Calculated properties

[r²SCAN] FeRh4ZnIn2 (P4/mmm): log moment slope with log volume = 0.31, hydrostatic bulk modulus = 187 GPa
[r²SCAN] SrLaNb2O8 (I-4): log moment slope with log volume = 0.19, hydrostatic bulk modulus = 89.1 GPa
[r²SCAN] MnPd3 (P63/mmc): log moment slope with log volume = 0.11, hydrostatic bulk modulus = 161 GPa
[r²SCAN] Sr2Ni3RhAs4 (P-4m2): log moment slope with log volume = 1.93, hydrostatic bulk modulus = 102 GPa
[r²SCAN] CrRh2Al8 (Immm): log moment slope with log volume = 8.12, hydrostatic bulk modulus = 125 GPa
[r²SCAN] Y3Ni13B2 (P6/mmm): log moment slope with log volume = 1.90, hydrostatic bulk modulus = 169 GPa
[r²SCAN] EuCuSb (P63/mmc): log moment slope with log volume = 0.02, hydrostatic bulk modulus = 52.7 GPa
[r²SCAN] Cu3ZnCr8Se16 (R3m): log moment slope with log volume = 0.56, hydrostatic bulk modulus = 79.5 GPa
[r²SCAN] SmFe4Al8 (I4/mmm) (remark: 4f moments left out): log moment slope with log volume = 1.62, hydrostatic bulk modulus = 115 GPa
[r²SCAN] BaRhOF4 (Pbcm): log moment slope with log volume = 0.03, hydrostatic bulk modulus = 50.8 GPa
[r²SCAN] La3MnGa3 (C2/m): log moment slope with log volume = 0.44, hydrostatic bulk modulus = 50.8 GPa
[r²SCAN] Ti5AgZn4 (P4/mmm): log moment slope with log volume = 0.93, hydrostatic bulk modulus = 116 GPa
[r²SCAN+rVV10] Ba8AgO2 (C2/c): log moment slope with log volume = -0.50, hydrostatic bulk modulus = 10.0 GPa
[r²SCAN] CrS2 (Fd-3m): log moment slope with log volume = 0.71, hydrostatic bulk modulus = 49.3 GPa
[r²SCAN] Y4Mg3Ir (P4/mmm): log moment slope with log volume = -2.82, hydrostatic bulk modulus = 49.1 GPa
[r²SCAN] Ba8Au2P (C2/m): log moment slope with log volume = 0.73, hydrostatic bulk modulus = 16.2 GPa
[r²SCAN] Ti2FeRhSb2 (R3m): log moment slope with log volume = 2.86, hydrostatic bulk modulus = 124 GPa
[r²SCAN] Sc12Mg3Zr (P4/mmm): log moment slope with log volume = 0.75, hydrostatic bulk modulus = 54.1 GPa
[r²SCAN] Nd3Co13B2 (P6/mmm) (remark: 4f moments left out): log moment slope with log volume = 1.21, hydrostatic bulk modulus = 148 GPa
[r²SCAN] Mn4RhPd3 (Pmmm): log moment slope with log volume = 0.44, hydrostatic bulk modulus = 144 GPa
[r²SCAN] Nb3Fe8Zn (R3m): log moment slope with log volume = 1.41, hydrostatic bulk modulus = 158 GPa
[r²SCAN] TaNi8 (I4/mmm): log moment slope with log volume = 2.24, hydrostatic bulk modulus = 227 GPa
[r²SCAN] V3Fe2Al2 (R-3m): log moment slope with log volume = 5.33, hydrostatic bulk modulus = 101 GPa
[r²SCAN] ZrV4Ru5 (P4/mmm): log moment slope with log volume = 5.25, hydrostatic bulk modulus = 231 GPa